Computed values

formula  symmetry  system  functional  remark  result
the reaction HCOOH* → CHOH* + O* on Ru(10-15) precovered with 1.8 (EtCp) per nm²  -  1.69 nm² cell  rev-vdW-DF2  not checked against measurements; an adsorbed state may be short-lived  reaction energy at infinite separation of the adsorbed species -0.84 eV
a-InGaZnO₄ (cooling rate 3 K/ps)  -  O atom (bonded to 1 In and 2 Ga; 3.45 Å from the defect) at interstitial H (charge +1; as a hydroxyl; nearest metals In at 2.6 Å, In at 2.6 Å, In at 2.6 Å, Zn at 2.7 Å and Zn at 3.0 Å)  LAK on r²SCAN geometries  such values missed their lab check; a learned potential made the glass  ¹⁷O NMR quadrupolar coupling parameter C_Q 3.89 MHz
the reaction Zr(CH3)(Cp)* → Zr(CH3)* + (Cp)* on Al-terminated D023-ZrAl3(110)  -  -  r²SCAN+rVV10//rev-vdW-DF2  this method puts whole depositions too far uphill  reaction energy at infinite separation of the adsorbed species 1.65 eV
bare Ge(100) in the p(2×2) buckled-dimer reconstruction  -  Cl atom (bonded to Si; Cl-Si 2.04 Å; one of 4 alike) of intact adsorbed Si2Cl6, adsorbed at an areal density of 0.78/nm²  r²SCAN ΔSCF on r²SCAN+rVV10 geometries  its lab check passed, but had no case like this; at best metastable, as a reacted form is lower  Cl 2p3/2 BE (vs. E_vac of the adsorbate-free surface, one-point calibration to experiment) 204.29 eV
N(CH₃)₃ release from AlH₃(N(CH₃)₃)* on Rh(111) precovered with 9.9 F per nm², leaving AlH₃* and N(CH₃)₃*  -  slab area 1.01 × 10⁻¹⁴ cm² per cell  harmonic transition-state theory on r²SCAN+rVV10//rev-vdW-DF2  the same calculation in rev-vdW-DF2 missed its lab check on clean surfaces' barriers; the energy of spin polarization is rev-vdW-DF2's; any barrier to entering the layer is left out; the slab's lower magnetic state isn't used; may be too fast, as any rise to the separated fragments isn't counted  log10(reaction probability per collision from the gas) at 300 °C, site blocking by the layer ignored 0.0
Si(001)-(2×1) slab with the remaining surface sites passivated by hydrogen  -  band of the antisymmetric deformation of GeH3 bonded to Sn (mixed with the antisymmetric deformation of GeH3 bonded to Si; 2 modes per cell) at the reacting site after the step Ge2H6(g) → GeH3* + GeH3* (at the two atoms of one dimer (bare Si and bare Sn)), computational cell 2.4 nm² in area  rev-vdW-DF2  the product may have lower forms  intensity-weighted mean harmonic frequency 848 cm-1
(001)-oriented polar orthorhombic ZrO₂ (space group Pca2_1) between short-circuited (110)-oriented molybdenum electrodes  -  8 cation planes thick, bcc Mo strained to fit the film, abrupt single-domain model, polarization counted from cubic fluorite, with 1 O removed for each outermost cation at its top interface, polarized toward the top interface  PBEsol on r²SCAN+rVV10 geometries  not checked against measurements  out-of-plane electric field E_film (negative if opposed to the polarization P) -4.2 MV/cm
a single W adatom on two layers of pseudomorphic Zn on Cu(100)  -  -  RPBE  the same calculation in r2SCAN+rVV10 missed its lab check on metal adatoms; the adatom is metastable, as it's lower once it enters or rearranges the surface; the adatom is partly embedded, or the surface buckles under it; functionals disagree on its spin; the added element's arrangement is assumed  E_ads (vs. isolated atom, negative = bound) -3.575 eV
loss of OH from MoCl₅(OH) to give MoCl₅ in the gas phase  -  -  CCSD(T)//ωB97X-D3(BJ)  not checked against measurements; some of this molecule's thresholds have a large triples correction  0 K bond dissociation energy 2.03 eV
hexagonal ZrB₂  P6/mmm  Fe dissolved, Δμ_i ≤ 0 and vacancy E_f ≥ 0 as the only bounds on the rich limits, no limits from other compounds  r2SCAN  not checked against measurements; may not be converged with the cell's size; this route is in doubt  equilibrium E_a for interstitial diffusion from the ground-state site, Zr-rich 6.17 eV; equilibrium E_a for interstitial diffusion from the ground-state site, B-rich 8.08 eV
rutile TiO₂  -  substitutional Ru on the Ti site, charge -1, spin 1/2, about D2h symmetry, nucleus: O with 2 Ti at 1.93 to 1.94 Å and 1 Ru at 2.00 Å, 2.0 Å from the atom with the most spin, mean of 2 alike  DD-PBE0 on HSE06 geometries  -  isotropic hyperfine interaction with the oxygen-17 nucleus 1.87 MHz; anisotropic ¹⁷O hyperfine coupling constant b (A∥ = a + 2b) -6.34 MHz; electric quadrupole interaction constant eQV_zz/h of O-17 -3.01 MHz; Voronoi atomic spin population ρ 0.044 electrons
amorphous Ga-Zn oxide (Ga:Zn = 1:2)  -  Zn atom (bonded to 4 O; 3.98 Å from the defect) at an O vacancy (charge +2; the missing O was bonded to 1 Ga and 2 Zn; nearest metals Zn at 1.8 Å, Ga at 1.9 Å, Zn at 2.2 Å, Ga at 3.1 Å and Zn at 3.4 Å)  HSE06 on r²SCAN geometries  such values missed their lab check; a learned potential made the glass; includes a lasting rearrangement of the glass  ⁶⁷Zn NQCC (C_Q) -14.0 MHz
single-layer PtS₂ stacked on polar single-layer Al₂Te₃ with the α-In₂Se₃ structure  -  cells: 2×2 on √3×√3, twist: 30°, polar layer: strained to match, dipole away from PtS₂, sixfold side at the interface  r²SCAN+rVV10  not checked against measurements  conduction-band offset (CBO) of PtS₂ with respect to the polar layer 0.245 eV; conduction band minimum of PtS₂ relative to the vacuum level below the polar layer -3.043 eV
hydroxylated monoclinic ZrO2(-111), with 4.5 bridging OH per nm²  -  band of the Hf-O stretch of O bonded to Hf and Zr (one mode per cell) at the reacting site before the step O-H* + O-HfCl3* → (O)2HfCl2* + HCl (earlier: HfCl4 binds at O-H and loses Cl as HCl), 1.3 nm² cell  rev-vdW-DF2  such values missed their lab check in r2SCAN+rVV10  harmonic vibrational frequency 720 cm-1
wurtzite GaN  P63mc  B on Ga's site next to Fe on Ga's site, charge 0, spin 5/2, about C1 symmetry, nucleus: Ga with 4 N at 1.94 to 1.95 Å, 3.17 Å from the atom with the most spin  r²SCAN on HSE06 geometries  -  C_Q(⁶⁹Ga) 4.35 MHz; Voronoi atomic spin population ρ 0.010 electrons
decomposition of Si₂H₆* to SiH₃SiH₂* + H* on Ni/Si-terminated NiSi(111) preloaded with 1.9 (EtCp)/nm²  -  slab area 1.54 × 10⁻¹⁴ cm² per cell  RPBE//rev-vdW-DF2  any barrier to entering the layer is left out  E_TS relative to the gas-phase reactant 0.56 eV